First-principles data

| crystal | space group | system | method | remark | result |
|---|---|---|---|---|---|
| gas-phase reaction SiBr2(NH2)2 + NH3 → SiBr(NH2)3 + HBr | - | - | CCSD(T)//ωB97X-D3(BJ) | the same calculation in ωB97M-V missed its lab check on activation energies; the saddle lies below the separated products; a lower saddle may exist; its basis overbinds saddles with such heavy atoms, so the barrier is probably too low | ΔH‡(298 K) relative to separated reactants on the singlet surface -2.1 kJ/mol |
| rhombohedral perovskite lanthanum aluminate | - | bismuth substitutional on aluminum, M<sub>tot</sub> = 1 μ_B at q = +1, M<sub>tot</sub> = 0 μ_B at q = 0 | HISS | one charge is never the lowest (negative U); such barriers missed their lab check, and real ones can be far lower | classical electron capture barrier at charge +1 from the configuration coordinate diagram 0.86 eV; electron capture barrier from Marcus theory (initial charge state +1) 0.35 eV; ΔEb for hole capture, q = 0 (classical, from potential energy curves along the configuration coordinate) 1.19 eV; Marcus barrier height for hole trapping at the defect with charge 0 0.80 eV |
| theta-Al2O3 | - | complex of an aluminum vacancy and nitrogen incorporated on the oxygen sublattice (V_Al–N_O), charge -1, spin 1/2, on the Al site with 4 O at a mean 1.77 Å and the O site with 3 Al at a mean 1.79 Å, about C1 symmetry, nucleus: Al with 5 O at 1.82 to 1.97 Å and 1 N at 2.02 Å, part of the defect, 2.02 Å from the atom with the most spin | DD-PBE0 on HSE06 geometries | this charge is never the stable one; the isotropic part lacks core polarization | isotropic ²⁷Al HFCC -12.9 MHz; ²⁷Al anisotropic hyperfine constant b (A∥ = a + 2b) 1.34 MHz |
| α-Ga2O3 | R-3c | Mg on Ga's site, charge +1, no free-carrier scattering, 1e20 defects/cm³, averaged over directions | HSE06 (partly with r2SCAN force constants) + T-matrix and Boltzmann transport | the same calculation in r2SCAN missed its lab check on dopants that give free carriers | κ_lat at 300 K with the defects modeled as pure mass disorder 14.4 W/(m K) |
| monoclinic ZrO2 | - | complex of fluorine at an interstitial site and gallium incorporated on the zirconium sublattice (F_i–Ga_Zr), q = -1, S = 1/2, approximately C1 symmetry | r2SCAN on HSE06 geometries | this charge is never the stable one | total spin-up minus spin-down population of the F atoms 0.00 electrons; total spin-up minus spin-down population of the Ga atoms 0.00 electrons; total spin-up minus spin-down population of the O atoms 1.03 electrons; total spin-up minus spin-down population of the Zr atoms -0.04 electrons |
| Ru solute at the Ir(111)∥BLG coincidence-lattice interface | - | 1 solute atom/0.83 nm², supercell matching 13:16 surface cells, rotation θ = 13.9°, ε(graphene) = -0.5%, -0.5% | r2SCAN+rVV10 | the same calculation in r2SCAN missed its lab check; an idealized interface, with no sites tried inside the graphene | Rice-Wang change in work of separation per solute atom, solute on the Ir fracture surface (negative if embrittling) 0.00 eV; change in ideal work of separation per area, solute remaining on the Ir surface 0.00 J/m² |
| reaction Ir(C2H4)2(acac)* → Ir(C2H4)(acac)* + C2H4* on Ir(111) precovered with 7.4 O per nm² | - | 1.61 nm² cell, acac: acetylacetonate | rev-vdW-DF2 | this method missed its lab check on clean surfaces' barriers; the clean surface's value is doubtful; it binds differently on the clean surface | ΔEa,app (covered − clean), with gas-phase reference states 1.49 eV |
| bilayer of H-WSeTe (Te-W-Se from the bottom) on H-WSeTe (Se-W-Te from the bottom) with its upper layer shifted 5/12 of the cell's long diagonal from AbA AcA stacking | - | sites lettered from the bottom, anions in capitals, AbA BaB is at 1/3 | r2SCAN+rVV10 | not checked against measurements | energy relative to AbA BaB stacking 15.32 meV per unit cell; vertical separation between the closest atomic planes of neighboring layers 3.680 Å |
| dissociation of Mo(acac)2* into Mo(CH3C(O)CHC(CH2)O)(acac)* and H* on the Mo(111) surface | - | acac: acetylacetonate | optB88-vdW//rev-vdW-DF2 | this method puts whole depositions too far uphill | reaction energy with each species adsorbed separately -0.26 eV |
| Sc single atom + 2 V_Se (adjacent, both top layer) in free-standing 1H-WSe2 monolayer | - | - | RPBE on r2SCAN+rVV10 geometries | the same calculation in r2SCAN+rVV10 missed its lab check | E_sheet + E_free atom − E_sheet+atom at the most stable site 4.07 eV; ΔETS for atom permeation, referenced to the gas-phase atom -0.50 eV; energy change from an adatom on the pristine sheet to the most stable site -3.16 eV; energy at the top of the pass-through path measured from the adatom state on the pristine monolayer 0.40 eV |
| low-cristobalite SiO2(101) carrying 4.9 single (Q³) SiOH groups per 100 Å² | - | reaction Ga-O-H* + InMe3 → Ga-O-InMe2* + CH4 (next cycle's ligand exchange; following O-H* + GaMe3 → O-GaMe2* + CH4 and then O-GaMe2* + H2O → O-GaMe(OH)* + CH4 and then O-GaMe(OH)* + H2O → O-Ga(OH)2* + CH4; the grafted Ga is bonded to one O and one OH of the surface), cell area 1.63 nm² | r2SCAN+rVV10 | the reference surface relaxed to a lower form; the starting fragment isn't quite the equation's | post-reaction HOMO level of the slab relative to E_vac (any gaseous by-product removed) -6.61 eV; E_LUMO of the reacted slab vs. vacuum (any gas-phase product removed) -1.46 eV; Δμz per cell (z outward, surface after the step minus surface before, any gaseous product removed) 0.16 e Å |
| GaAs | - | titanium incorporated on the gallium sublattice (Ti_Ga), charge 0, spin 1/2, about D2d symmetry, nucleus: Ga with 4 As at 2.45 to 2.46 Å, 4.04 Å from the atom with the most spin, mean of 8 alike | HSE06 | the isotropic part lacks core polarization | ⁶⁹Ga principal hyperfine coupling constant (smallest in magnitude) 47.9 MHz; ⁶⁹Ga principal hyperfine coupling constant (second largest in magnitude) 48.1 MHz; largest-magnitude principal value of the ⁶⁹Ga hyperfine tensor 53.3 MHz |
| hydroxylated monoclinic HfO2(-111), with 2.3 terminal OH and 2.3 bridging OH per nm² | - | Ga atom (bonded to 3 Cl, and to O of the surface) of intact adsorbed GaCl3, coverage 0.76 per nm² | r2SCAN ΔSCF on r2SCAN+rVV10 geometries | its lab check passed, but had no case like this; its calibration, in a metal, may not carry over | Ga 2p3/2 binding energy (referenced to the vacuum level of the adsorbate-free surface, calibrated to one measured line) 1123.60 eV |
| a single Fe adatom on Ru(10-10) | - | - | PBEsol | the saddle is unconfirmed | shortest distance to an Ru atom at the transition state of the lowest-barrier hop 2.23 Å; perpendicular height at the transition state for the most favourable hop, referenced to the clean surface's highest atom 1.41 Å; QTAIM (Bader) charge at the saddle point of the lowest-barrier hop 0.34 e; unsigned Hirshfeld spin moment of the adatom in the transition state for the easiest hop 3.09 Bohr magnetons |
| bixbyite Y2O3 | - | calcium incorporated on the yttrium sublattice (Ca_Y), charge 0, spin 1/2, on the Y site with 6 O at a mean 2.28 Å, about C1 symmetry, nucleus: Y with 6 O at 2.22 to 2.31 Å, 2.3 Å from the atom with the most spin | DD-PBE0 on HSE06 geometries | a lower, rearranged state exists | Voronoi spin population of the atom -0.011 electrons |
| CoAl | Pm-3m | under a constant hydrostatic tension of 2 GPa, in tension along [111], other stresses relaxed, stress and strain counted from the hydrostatic state | RPBE | - | true stress at 30% tensile strain 24.0 GPa; true stress at 32.5% tensile strain 23.5 GPa |
| Hf0.5Zr0.5O2 (polar orthorhombic Pca2₁) doped with Sr on 3.12% of the cation sublattice and charge-balanced by vacancies on 1.56% of O sites | - | Zr16Hf15SrO63 SQS supercell, one configuration, matched to the polar phase's (001) plane at -3% biaxial strain, own lowest-energy orientation | r2SCAN+rVV10 | not checked against measurements | minimum pseudocubic lattice parameter 4.895 Å; middle pseudocubic lattice parameter 5.104 Å; longest cell edge in the pseudocubic setting 5.319 Å |
| A-type La2O3 | - | tin incorporated on the lanthanum sublattice (Sn_La), charge 0, spin 1/2, about C3v symmetry, nucleus: Sn with 4 O at 2.09 to 2.10 Å, part of the defect and with the most spin | PBEsol on HSE06 geometries | this charge is never the stable one | Voronoi spin population of the atom 0.390 electrons |
| Si2N2O (amorphous, surface groups per nm²: 1.7 NH2, 3.4 OH, 3.4 NH) | - | etch step (*NH)2(*O)Si(OH) + HCl(g) → (*NH)2SiCl(OH) + *OH (HCl breaking the Si-O back bond), attack on the 1.66 Å bond of the Si with pre-reaction bonds to O (1.62, 1.66 Å) and N (1.70, 1.73 Å), in a cell of 1.18 nm² | r2SCAN+rVV10 | one patch of a glass that a learned potential made; one site of one small amorphous model; the saddle covers only a later part of the step; the surface is metastable, as it has a lower form | ZPE(TS) − ZPE(separated reactants) 0.13 eV |
| H-covered Ge(111) with one adatom bound to each topmost Ge | - | etch step Cl2(g) → Cl (on a further Ge) + Cl (on the site's neighbour Ge), with the surface's Ge-Ge and Ge-Ge parted, and Ge-H formed (the first reaction of Cl2 near the Ge-Ge back bond of (*Ge)3GeH), cell area 1.25 nm² | transition-state theory on r2SCAN+rVV10 | this method missed its lab check on barriers; a lower path may exist; another bond may react more easily | log10 reaction rate (s⁻¹ per free site, from gas, 1 Torr, 25 °C) -1.3; log10 reaction rate (s⁻¹ per free site, from gas, 1 Torr, 250 °C) 0.3; log10 reaction rate (s⁻¹ per free site, from gas, 1 Torr, 600 °C) 1.4; common logarithm of the rate coefficient in s⁻¹ for crossing the barrier from the adsorbed state at 25 °C 4.4; common logarithm of the rate coefficient in s⁻¹ for crossing the barrier from the adsorbed state at 250 °C 7.8; common logarithm of the rate coefficient in s⁻¹ for crossing the barrier from the adsorbed state at 600 °C 9.6 |
| Si(100)-(2×1), with one F on each dimer atom | - | etch step (*Si)SiF3 + Cl(g) → *Si• + SiClF3(g) (Cl• breaking the last Si-Si back bond; once the site has reacted with 2 F2), 1.18 nm² cell | transition-state theory on HSE06-D3(BJ)//r2SCAN+rVV10 with a CCSD(T) cluster correction | this method missed its lab check on barriers; a barrierless path may exist; its electronic state is in doubt; semilocal DFT tends to lower or remove radicals' barriers | log10 of the unimolecular rate constant in s⁻¹ at 25 °C, adsorbed state to transition state 3.9 |
| SiH4* → SiH3* + H* on the Si-terminated tetragonal MoSi2(112) surface with 2.4 (CH3)3CN/nm² preadsorbed | - | supercell area of 1.65 nm² | RPBE//rev-vdW-DF2 | - | activation barrier for the back reaction starting from separately adsorbed products 1.84 eV; energy of the activated complex relative to the reactant in the gas phase 1.62 eV |
| AlN | - | complex of an aluminum vacancy and hafnium incorporated on the aluminum sublattice (V_Al–Hf_Al), 0 charge state, spin-1, near-Cs symmetry | r2SCAN on HSE06 geometries | - | total spin-up minus spin-down population of the Al atoms 0.01 electrons; total spin-up minus spin-down population of the Hf atoms 0.01 electrons; total spin-up minus spin-down population of the N atoms 1.99 electrons |
| a shorted capacitor of tetragonal (P4mm) PbTiO3 (001) between Cu(001) electrodes | - | 17 cation planes thick, ending in TiO2, fcc Cu strained to fit the film, abrupt single-domain model | LDA on r2SCAN+rVV10 geometries | the same calculation in r2SCAN+rVV10 missed its lab check; the electrode is strained by up to 8.7%; carriers spilled into the film in r2SCAN+rVV10, so barriers and fields reflect a pinned band edge, not the interface; includes any change in the interface's bonding | ΔφBn on switching P from pointing toward the electrode to pointing away from it 0.87 eV |
| V_O near the SiO2/4H-SiC interface, polar (0001) and (000-1) faces | - | 5.6 Å into the amorphous SiO2 from interface 2, the C face, (000-1), of 4H-SiC against SiO2, total charge 0, reaction: Si-Si + H2 → Si-H + H-Si | RPBE | one path at one site in one model; not checked against measurements | formation energy of the initial state from the neutral site and gas-phase H2 0.20 eV; apparent reaction barrier measured from the isolated neutral site and gaseous H2 2.85 eV; ΔEFS vs. neutral site + H2(g) 0.20 eV |
| amorphous mixed oxide of indium, gallium and zinc in the atomic proportions 1:3:6 | - | O atom (bonded to 1 In, 1 Ga and 1 Zn; 2.10 Å from the defect) at interstitial H (charge -1; as a hydroxyl; nearest metals Zn at 2.6 Å, Zn at 2.7 Å, Zn at 2.9 Å, Ga at 3.0 Å and In at 3.2 Å) | r2SCAN | such values missed their lab check; a learned potential made the glass; it may ionize in a larger cell; metals trap two of the electrons, and in HSE06 such forms are almost never as stable as charge +1 | electric quadrupole coupling constant C_Q of the O-17 nucleus 2.80 MHz; asymmetry ηQ of the quadrupole coupling tensor 0.62 |
| rutile-structured TiO2 with Ti-site co-substitution of 1 Be and 2 Sb per 16-f.u. supercell | - | lowest-energy configuration found, relaxed to zero stress, space group P1, ideal rutile axes with a ≤ b, single domain at 0 K and constant strain | LDA | the same calculation in r2SCAN+rVV10 missed its lab check; the rutile cell is partly reconstructed; the rutile cell can't hold a distortion that may lower it; the cell is polar, so this may be a frozen ferroelectric's response; undoped rutile TiO2 comes out much too soft | minimum principal static relative permittivity 65.6; intermediate principal static dielectric constant 98.7; largest principal static dielectric constant 134 |
| aqueous wet-etch step cleaving the Ti-N bond of Ti(OH)3-NHTi(OH)3 with HO2⁻ as an intact O-O-bonded species, Ti(OH)3-NHTi(OH)3 representing the oxidised surface of Ti nitride | - | extra explicit waters: 3, etchant: 1 M, path: new group binds to the metal first | B3LYP-D4/C-PCM | this method missed its lab check; the metal has fewer neighbors than in many solids, so may react far more easily than its film; the metal may hold too few waters; ωB97M-V's barriers on metals are below measured ones; forms with a further bridge, which can be much lower, were left out | free energy rise between the two structures that determine the ωB97M-V barrier (25 °C) 14.4 kJ/mol |
| an extra Ba atom in amorphous Si2N2O | - | charge +2, Fermi level at mid-gap, mean over cells' lowest sites | PBEsol on r2SCAN geometries | not checked against measurements; a learned potential made the glass | dissolution energy relative to bulk Ba -1.65 eV; solution energy relative to a free barium atom -3.77 eV |
| Ta3N5 | Cmcm, orthorhombic | lead incorporated on the tantalum sublattice (Pb_Ta), 8f site, CN = 6 (N), mean bond length 2.09 Å, with elemental-phase reservoirs | HSE06 | a hybrid suits this metal reservoir poorly; not checked against measurements | midgap formation energy 8.01 eV; energetically most favorable charge state, Fermi level halfway between VBM and CBM -1 e; formation energy E_f of the defect with charge +3 for a Fermi level at the top of the valence band 5.01 eV; formation energy E_f of the defect with charge -1 for a Fermi level at the top of the valence band 9.14 eV; formation energy E_f of the defect with charge -3 for a Fermi level at the top of the valence band 13.55 eV |
| gas-phase protolysis Sc(Me-amd)Cp2 + HCl → Sc(Me-amd)CpCl + CpH | - | Me-amd: N,N'-dimethylacetamidinate | transition-state theory with Eckart tunneling on ωB97M-V//ωB97X-D3(BJ) | this method missed its lab check on rates; a lower saddle may exist | log₁₀ of the second-order rate constant (cm³ molecule⁻¹ s⁻¹) in the infinite-pressure limit at 100 °C -19.9; log₁₀ of the second-order rate constant (cm³ molecule⁻¹ s⁻¹) in the infinite-pressure limit at 200 °C -18.7; log₁₀ of the second-order rate constant (cm³ molecule⁻¹ s⁻¹) in the infinite-pressure limit at 300 °C -17.8; log₁₀ of the second-order rate constant (cm³ molecule⁻¹ s⁻¹) in the infinite-pressure limit at 400 °C -17.2 |
| V_O + NH complex near the a-HfO2/a-InGa3Zn2O8 interface | - | z = 0.7 Å into amorphous InGa3Zn2O8, with z = 0 at interface 1 | HISS | one site in one model; a nearby site is lower; a lower state of another sort isn't counted; a lower structure may be missing; the passivant doesn't stay bonded at the defect; the defect moves or rebonds away from this site; includes a wider rearrangement of the stack; not checked against measurements | reaction energy for passivation with N2 and H2 molecules as sources and sinks of atoms (negative if exothermic), EF at mid-gap of amorphous InGa3Zn2O8 -2.93 eV; ΔE_rxn for passivation from NH3 releasing H2 (exothermic negative), at mid-gap EF of amorphous InGa3Zn2O8 -1.70 eV |